DFT results

Task: estimate the r²SCAN+rVV10 result for a neutral As atom on N's site in GaN(0001) with adsorbed H (H on three top atoms in four, 1.05 nm² cell) (remark: includes a rearrangement of the surface).
Answer: mean length of the As atom's bonds to the host (in the fourth atomic layer) 2.38 Å